{"formula": "silicon diselenide (SiSe2)", "sg": "I-42d", "case": "point defect Br(Se)", "xc": "DD-RSH-CAM", "transition level ε(+1/0) measured from the VBM [eV]": 2.28, "transition level ε(+1/0) measured down from the CBM [eV]": 1.41, "transition level ε(0/−1) measured from the VBM [eV]": 2.46, "transition level ε(0/−1) measured down from the CBM [eV]": 1.24}
{"formula": "gallium oxide (Ga2O3)", "case": "boron interstitial migration, β-phase, q = +3", "xc": "CCSD(T) embedded in RPA+", "remark": "this method missed its lab check", "ΔE_m ([0 1 0] direction) [eV]": 1.20}
{"formula": "(221) SrAlB3O7 surface", "sg": "Cmme", "case": "a half-occupied layer of O termination above a half-occupied layer of O and BO, from the bulk band edges", "xc": "hybrid DFT (HSE06)", "E_vac − E_CBM [eV]": 1.1}
{"formula": "Cd2Si2AsP3", "sg": "C2", "case": "point defect As(P), 4c site (0.25, 0.24, 0.3), most favorable growth conditions for this defect", "xc": "r2SCAN with HSE06 band edges", "formation energy at the VBM for charge state 0 [eV]": 0.03}
{"formula": "ScTiSbO6", "sg": "P-31c", "case": "point defect Pm(Sc), under the most favorable growth conditions for the defect", "xc": "r2SCAN with HSE06 band edges", "formation energy with the Fermi level at midgap [eV]": 0.25}
{"formula": "silver tantalate (AgTaO3)", "sg": "R-3c", "case": "point defect Ag(i)", "xc": "r2SCAN with HSE06 band edges", "remark": "further charges may be stable", "spectral width of the emission at T = 300 K (e⁻ capture, initial q = +2) [eV]": 0.62}
{"formula": "Ge(SO3)2", "sg": "P21/c", "case": "F on O's site, site 4e at 0.3 0.72 0.59", "xc": "hybrid DFT (HSE06)", "transition level ε(+1/0) measured from the VBM [eV]": 2.47, "transition level ε(+1/0) measured down from the CBM [eV]": 2.59, "transition level ε(0/−1) measured from the VBM [eV]": 4.21, "transition level ε(0/−1) measured down from the CBM [eV]": 0.85}
{"formula": "WCo7", "sg": "P-6m2", "case": "Co–W antisite pair, charge: 0", "xc": "DFT (r2SCAN)", "formation energy of a close antisite pair [eV]": -1.21}
{"formula": "(211) body-centered cubic magnesium surface", "case": "a half-occupied layer of Mg termination above Mg", "xc": "DFT (r2SCAN)", "mean in-plane tensile surface stress [N/m]": 0.9}
{"formula": "BiAsSe3", "sg": "R3m", "case": "(0001) surface, ending in Se over Bi, from the bulk band edges", "xc": "hybrid DFT (HSE06)", "ionization potential (IP) [eV]": 5.8}
{"formula": "K2Ge(IO3)6", "sg": "R-3", "case": "point defect O(i)", "xc": "r2SCAN with HSE06 band edges", "unpaired electron number in the q = +3 state": 1, "unpaired electron number in the q = +1 state": 1, "unpaired electron number in the q = 0 state": 0.00, "unpaired electron number in the q = -1 state": 1, "unpaired electron number in the q = -2 state": 0.00}
{"formula": "CrTeBr", "sg": "P3m1", "xc": "r2SCAN+rVV10", "M_tot (monolayer) [μB per formula unit]": 3, "monolayer thickness between outermost atomic centers [Å]": 3.08, "strain ε of the layer when freed from the bulk [%]": -0.2, "centre-to-centre layer separation in the crystal [Å]": 6.48, "d_min (interlayer, atom to atom) [Å]": 4.05}
{"formula": "(001) Ba2Nb6O15(TeO3)2 surface", "sg": "C2/m", "case": "a half-occupied layer of O termination above Ba", "xc": "DFT (r2SCAN)", "change in distance of the outermost O atoms from the slab midplane on relaxation [Å]": -0.14}
{"formula": "Ga3AlP4", "sg": "P-43m", "case": "Al migration by the interstitial mechanism, charge: 3, path: the easiest", "xc": "HSE06 on a learned potential's paths", "activation barrier for hopping [eV]": 1.26}
{"formula": "(10-10) B8 beryllium selenide surface", "case": "Se termination above 2 Be, from the bulk band edges", "xc": "DFT (r2SCAN)", "ionization potential (IP) [eV]": 5.8}
{"formula": "yttrium molybdate (Y2Mo3O12)", "sg": "P-421m", "case": "point defect Nb(Mo), crystallographic site 4e, x/a = 0.21, y/b = 0.71, z/c = 0.64", "xc": "r2SCAN with HSE06 band edges", "0–0 transition energy for electron capture starting from charge state 0 [eV]": 3.40, "reorganisation energy λ for electron capture by a centre of charge 0 [eV]": 1.00, "mean phonon energy E_ph for capture of an electron by the 0 charge state [meV]": 65, "Huang–Rhys factor (lower bound) for electron capture in the 0 charge state": 15.4, "classical barrier for electron capture by multiphonon emission at a center of charge 0 [eV]": 1.45, "PL peak position for radiative electron capture by the 0 charge state [eV]": 2.40}
{"formula": "(11-20) Bi3ScS6 surface", "sg": "R-3", "case": "Bi termination above S, from the bulk band edges", "xc": "r2SCAN+rVV10", "E_vac − E_CBM [eV]": 3.7}
{"formula": "(110) SmTl3 surface", "sg": "Pm-3m", "case": "a half-occupied layer of Tl termination above SmTl", "xc": "DFT (r2SCAN)", "surface energy γ [J m-2]": 0.7}
{"formula": "(010) monoclinic copper germanium sulfide surface", "case": "a half-occupied layer of Cu2S2 termination above CuGeS2, from the bulk band edges", "xc": "hybrid DFT (HSE06)", "ionization potential (IP) [eV]": 5.7}
{"formula": "SrRh6SiAs3", "sg": "P-6m2", "case": "(10-10) surface, ending in half a plane of As over Rh", "xc": "DFT (r2SCAN)", "electron work function [eV]": 4.1}
{"formula": "BeZnSn2As4", "sg": "I-4", "case": "Li on Be's site, in the growth that favours it most", "xc": "r2SCAN with HSE06 band edges", "formation energy at the VBM for charge state 0 [eV]": 0.88, "formation energy at the VBM for charge state -1 [eV]": 0.91}
{"formula": "behierite (tantalum borate)", "case": "(101) surface, BO termination above O", "xc": "DFT (r2SCAN)", "surface energy γ [J m-2]": 1.0}
{"formula": "hafnium oxide (HfO2)", "case": "nitrogen interstitial migration, monoclinic, q = +3", "xc": "RPA+ on r2SCAN's orbitals", "remark": "this method missed its lab check", "migration energy within the (1 0 0) plane [eV]": 1.68}
{"formula": "(103) La3AgZn2 surface", "sg": "P4/mmm", "case": "La3AgZn2 termination above La3AgZn2", "xc": "DFT (r2SCAN)", "electron work function [eV]": 3.1}